Calculated properties

Within r²SCAN ΔSCF on r²SCAN+rVV10 geometries, a surface Ti atom (bonded to 5 N, and to Cl of the adsorbate; 0.1 Å below the adsorbate-free surface's top heavy atom; one of 3 alike) beside reacted SiMeCl3 (split into CH3Cl2Si (on Ti) and Cl (on Ti)) on clean (100) surface of TiN (adsorbed at an areal density of 0.86/nm²) (remark: its lab check passed, but had no case like this; other products may be lower) is found to have a core-level Ti 2p3/2 binding-energy shift (relative to the substrate's own line) of 0.24 eV, an initial-state part of the Ti 2p3/2 shift (relative to the substrate's own line) of 0.36 eV and a final-state (screening) part of the Ti 2p3/2 shift (relative to the substrate's own line) of -0.12 eV. Within RPBE ΔSCF on r²SCAN+rVV10 geometries, a surface Ti atom (bonded to 8 Si, and to O of the adsorbate; 0.1 Å above the adsorbate-free surface's top heavy atom) beside reacted W(CO)6 (split into C6O5W (on Si and Ti) and O (on Si and Ti)) on bare C54-TiSi2(001) (coverage 0.64 per nm²) (remark: its lab check passed, but had no case like this; the thin slab distorts; the surface is metastable, as it has a lower form; other products may be lower) is found to have a core-level Ti 2p3/2 binding-energy shift (relative to the substrate's own line) of 0.54 eV. A Ti atom (in C8H25N4Ti; bonded to 4 N, and to O of the surface) of reacted Ti(NMe2)4 (turned into C8H25N4Ti (with H from the slab, on O)) on hydroxylated anatase TiO2(001), with 4.7 terminal OH per nm² (coverage 0.78 per nm²) was studied in r²SCAN ΔSCF on r²SCAN+rVV10 geometries (remark: its lab check passed, but had no case like this; the real surface's full reconstruction is left out; other products may be lower; less sure for a transition metal in a compound), where its core-level Ti 2p3/2 binding-energy shift (relative to the substrate's own line) equals -1.71 eV, its initial-state part of the Ti 2p3/2 shift (relative to the substrate's own line) equals -1.67 eV and its final-state (screening) part of the Ti 2p3/2 shift (relative to the substrate's own line) equals -0.04 eV.